Within r2SCAN meta-GGA, LiPSr in No. 194 is found to have a heat of formation of -1.16 eV per atom.

Within DFT-LDA, Co_Si (site 2 of 7) in ordered Ge3.5Si3.5C in No. 1 (on 1 of 14 sublattice sites) (remark: doubtful: it includes the strain energy of another functional's geometry) is found to have a ΔE_sub of 0.64 eV.

The (11-20) surface plane of Cu3Sn in No. 194 (slab thickness = 11.0 Å) was studied in PET-OMat-S (machine-learned potential), where its surface energy per unit area equals 0.96 J/m².

Ru_Fe (10-fold site) in Fe2Te in No. 164 (on 1 of 16 sublattice sites) was studied in r²SCAN+D3(BJ), where its cell parameter a equals 4.165 angstrom, its length of lattice vector c equals 7.563 angstrom, its average distance from the dopant site to its 10 nearest neighbors equals 2.681 angstrom and its atomic volume change ΔΩ/Ω0 equals -0.329 %.

Within DFT (PBEsol), Al2Cu3Hf2Ni in No. 156 is found to have an electronic DOS in a window of about ±0.2 eV centered on the Fermi energy of 0.406 states/eV per atom, a modulus of rigidity (Hill average) of 81.51 GPa, an E_VRH of 207.4 GPa, a single-crystal elastic constant C11 of 265.9 GPa, a single-crystal elastic constant C12 of 102.2 GPa and a single-crystal elastic constant C13 of 88.35 GPa.

The (100) surface of Ta2RuPt in I4/mmm (8.1 Å film) was studied in MS0, where its electron work function equals 4.58 eV.

The (100) surface plane of MoO3Y in No. 62 (slab thickness = 11.8 Å) was studied in r2SCAN meta-GGA (remark: not the ground state), where its ionization energy equals 3.33 eV.

Au substituting for Ni (site 1 of 2) in CrRhNi6 in P-6m2 (1 in 18) was studied in HSE06 hybrid DFT (remark: doubtful: the cell isn't fully relaxed), where its electronic DOS in a window of about ±0.4 eV centered on the Fermi energy equals 0.294 states/eV per atom, its spin polarisation of the electronic states near the Fermi level equals -6.64 %, its total magnetic moment per cell equals 31.9 μB and its maximum spin magnetic moment on a single atom equals 3.724 μB.

ILi2O6Y in No. 148 was studied in DD-PBE0, where its computed largest eigenvalue gap in the neighborhood of the Fermi level equals 6.180 eV and its computed energy separation between the highest filled and lowest empty states equals 6.180 eV.

Mn3CoSe4 in P-43m was studied in DFT (PBEsol) (remark: not the ground state; doubtful), where its calculated density equals 4.923 g/cm³, its mean nearest-neighbour distance equals 2.393 angstrom, its cell parameter a equals 5.667 angstrom and its mean Mn–neighbor distance (4 nearest neighbors) equals 2.428 angstrom.

Within r²SCAN+rVV10, Hg substituting for Al (site 8 of 15) in Co4Al13 in Pnnm (1 in 78) is found to have a ΔE_sub of 1.35 eV.

Br3Cl2Cs2In in No. 8 was studied in PBE0, where its mean atomic volume equals 41.7 Å^3/atom.